Computed values

an O vacancy holding one H in amorphous In-Sb oxide (In:Sb = 5:1), 6 sampled sites that can trap electrons, Fermi level at the conduction band minimum / r2SCAN (remark: a learned potential made the glass; not checked against measurements) / fraction of sites with stable charge state +1: 100 %
interstitial H in amorphous In-Y-O with an In/Y atomic ratio of 5/1, 12 sampled sites that can trap electrons, Fermi level at the conduction band minimum / r2SCAN (remark: a learned potential made the glass; not checked against measurements) / fraction of sites with stable charge state +1: 100 %
interstitial H in amorphous In-La oxide (In:La = 5:1), 8 sampled sites that can trap electrons, Fermi level at the conduction band minimum / HSE06 (relaxed in HSE06) (remark: a learned potential made the glass; not checked against measurements) / fraction of sites with stable charge state +1: 100 %
interstitial H in amorphous In-Si-O with an In/Si atomic ratio of 5/1, 18 sampled sites that can trap electrons, Fermi level at the conduction band minimum / r2SCAN (remark: a learned potential made the glass; not checked against measurements) / fraction of sites with stable charge state +1: 100 %
substitutional hydrogen on an oxygen site, H_O, in amorphous indium tungsten zinc oxide (In:W:Zn = 3:1:2), 12 sampled sites that can trap electrons, Fermi level at the conduction band minimum / r2SCAN (remark: a learned potential made the glass; not checked against measurements; single trapped electrons weren't searched, and may be lower in hybrids) / fraction of sites with stable charge state +1: 92 % / fraction of sites with stable charge state -1: 8 %
interstitial H in amorphous In-W-O with an In/W atomic ratio of 14/1, 18 sampled sites that can trap electrons, Fermi level at the conduction band minimum / HSE06 (remark: a learned potential made the glass; not checked against measurements; single trapped electrons weren't searched, and may be lower in hybrids) / fraction of sites with stable charge state +1: 100 %
substitutional hydrogen on an oxygen site, H_O, in amorphous indium gallium tin oxide (In:Ga:Sn = 1:1:1), 6 sampled sites that can trap electrons, Fermi level at the conduction band minimum / HISS (remark: a learned potential made the glass; not checked against measurements) / fraction of sites with stable charge state +1: 83 % / fraction of sites with stable charge state -1: 17 %